Crystal  Symmetry  System  Method  Result  observed
hexagonal gallium nitride  -  N interstitial  r²SCAN, against HSE06's band edges  defect's donor level, below the conduction-band bottom 1.20 eV; defect's acceptor level, above the valence-band top 2.61 eV; defect's deepest level, from the nearer band edge 1.20 eV  -
PZT 40/60  Pmm2, no. 25  -  r²SCAN+U  net moment 0.00 μB/atom  -
intermetallic Pm$_{3}$Ag$_{2}$  P4/mmm, no. 123  -  r2SCAN  adsorption energy of H by r2SCAN -0.869 eV; adsorption energy of CO by r2SCAN -3.49 eV; adsorption energy of H less that of CO by r2SCAN 2.62 eV  -
CdTiO3  Pna21  -  r2SCAN  shear modulus 81 GPa; Young's modulus 209 GPa  CdTiO3 (perovskite, Pnma): shear modulus = 98 GPa (isotropic aggregate value)